According to PBEsol, tetragonal RuPt (space group P4/nmm) has a DOS within ~0.4 eV of E_F of 0.958 states/eV per atom.
According to HSE06, a substitutional hydrogen impurity at the oxygen site in rhombohedral perovskite LaNiO₃ (1 in 24) has a spin polarization ratio near the Fermi energy of 100 %.
According to HSE06+D3(BJ), a substitutional silicon impurity at the phosphorus site in trigonal TiP₂O₆F₂ (space group P-3) (1 in 6) (remark: doubtful) has a calculated maximum gap around the Fermi energy of 3.977 eV, a total spin moment m_s of the cell of 0.500 μ_B and a largest local magnetic moment (spin contribution) of 0.056 μ_B.
According to OFR2, a substitutional hydrogen impurity at the oxygen site (3-fold site) in M-YTaO₄ (space group C2/c) (1 in 16) has a total spin moment m_s of the cell of 1 μ_B.
According to r²SCAN, Cd substituting for Bi in LaCu2BiO2Se2 (space group P4mm) (1 in 4) has a substitutional energy of 0.2 eV.
At the r2SCAN+SOC level, a substitutional indium impurity at the gold site in A15 Nb₃Au (1 in 8) (remark: doubtful: it includes the strain energy of another functional's geometry) shows a substitutional energy of 0.4 eV.
According to r²SCAN, a neutral iron-on-tantalum antisite in trigonal Ba₃FeTa₂O₉ (space group P-3m1) (30-atom cell) has a mean radial shift ⟨Δr⟩ of the defect's first neighbours (negative if inward) of 0.072 Å and a largest displacement of a host atom of 0.132 Å.
According to HSE06, Bi substituting for Pb (site 1 of 3) in Pb4Sn4Se3Te5 (space group Cm) (1 in 8) has a calculated maximum gap around the Fermi energy of 0.345 eV and a calculated HOMO-LUMO energy gap ΔE_HL of 0.000 eV.
At the mTASK level, a substitutional selenium impurity at the chlorine site (2-fold site) in tetragonal perovskite CsSrCl₃ (1 in 18) shows a total spin moment m_s of the cell of 1.008 μ_B.
According to HSE06, Li3SbO4 (space group P2/c) has a heat of formation of -1.9 eV/atom.
According to r2SCAN+rVV10, a tetragonal ZrPt₇Si₂(100) slab (space group I4/mmm) (4.0 Å film) has a DOS within ~0.2 eV of E_F of 0.612 states/eV per atom.
At the HSE06+D3(BJ) level, a substitutional tellurium impurity at the selenium site (3-fold site) in orthorhombic TiSe₅ (space group Cmcm) (3.33% Te) (remark: doubtful: the k-points may have missed a band edge, or a crossing of bands) shows a calculated HOMO-LUMO energy gap ΔE_HL of 0.051 eV.
According to r²SCAN, rhombohedral SnGe₂Si₃N₈ (space group R-3m) has a lattice parameter a of 5.706 Å and a c lattice constant of 14.29 Å.
At the HSEsol level, a substitutional rhenium impurity at the magnesium site in spinel MgV₂O₄ (space group Fd-3m) (1 in 4) (remark: not the ground state) shows a total spin moment m_s of the cell of 17 μ_B and a largest local magnetic moment (spin contribution) of 2.229 μ_B.
At the PET-OMat-S (machine-learned potential) level, a neutral missing gold atom (site 4 of 4) in rhombohedral Au₄CuInSn₆ (space group R3) (24-atom cell, from the pure elements) shows a defect formation enthalpy ΔH_f of 0.8 eV.
According to PET-OMAD-S (machine-learned potential), a hexagonal Ta₂BP(11-20) slab (space group P6₃/mmc) (6.6 Å film) has an E_surf of 3.1 J m⁻².
At the optPBE-vdW level, a monoclinic Ca₃Sc₂HfAs₆(010) slab (space group C2/m) (11.8 Å film) shows an electron affinity (EA) of 3.8 eV.
According to LDA, a trigonal YGa₃Al₂(10-10) slab (space group P-3m1) (11.7 Å film) has a work function of 4.4 eV.
At the HISS level, the (11-20) surface of BaReF6 (space group R-3m) (7.5 Å film) shows a calculated electronic band gap of 5.2 eV.
According to HISS, triclinic Ba₅SrZn₆Ga₂ (space group P1) (middle pair) (remark: doubtful: it includes the strain energy of another functional's geometry) has a pair interaction energy (negative = attractive) of 0.070 eV.
According to r2SCAN+D3(BJ)-ATM, a neutral titanium-on-niobium antisite in trigonal Zr₂Ti₃NbN₆ (space group P3m1) (48-atom cell) (remark: doubtful: the cells may differ in a second way, such as a distortion that only some of them made, so their differences needn't come from the stated change) has a DOS within ~0.4 eV of E_F of 0.382 states/eV per atom.
At the LDA level, a substitutional silicon impurity at the gallium site in a sheet of Mn₂Ga₂Se₅ (12.5% Si) (remark: not the ground state; doubtful) shows a work function of 4.0 eV.
According to r2SCAN+SOC, a substitutional selenium impurity at the tellurium site in cubic V₃Te (space group Pm-3n) (1 in 8) has a substitutional energy of -0.3 eV.
At the r²SCAN level, an orthorhombic Zr₃GeO(110) slab (space group Cmcm) (10.1 Å film) shows an E_surf of 1.9 J m⁻².
According to r²SCAN, KGaPo2 (space group I4/mcm) has a lattice parameter a of 8.841 Å and a c lattice constant of 7.189 Å.
At the PBEsol level, a tetragonal CaRuCoSi₂(100) slab (space group I-4m2) (6.0 Å film) shows a work function of 4.3 eV.
According to PET-OMat-S (machine-learned potential), a substitutional nickel impurity at the platinum site (site 2 of 3) in orthorhombic Ca₂MgPt₄Ge₃ (space group C222) (1 in 12) (remark: doubtful) has a substitutional energy of 0.5 eV.
According to r²SCAN, P substituting for B (site 1 of 5) in MgB7 (space group C2/m) (1 in 56) has a lattice parameter a of 10.06 Å, a lattice parameter b of 10.55 Å, a c lattice constant of 5.967 Å, a ⟨d_NN⟩ (dopant site, 6-fold coordination) of 1.996 Å and a volume change per atom of 1.629 %.
At the HSE06 level, rhombohedral Li₇TaO₆ (space group R3) shows a calculated maximum gap around the Fermi energy of 6.131 eV and a calculated HOMO-LUMO energy gap ΔE_HL of 6.131 eV.
According to OFR2, a substitutional germanium impurity at the arsenic site in orthorhombic CdSnPAs (space group I2₁2₁2₁) (1 in 10) (remark: doubtful: it includes the strain energy of another functional's geometry) has a substitutional energy of 1.1 eV.
According to r²SCAN, a neutral missing platinum atom in orthorhombic ScHfPt (space group Pnma) (24-atom cell) has a DOS within ~0.4 eV of E_F of 0.673 states/eV per atom.
According to r²SCAN, TiWRu3Co3 (space group P4mm) has a DOS within ~0.4 eV of E_F of 1.043 states/eV per atom.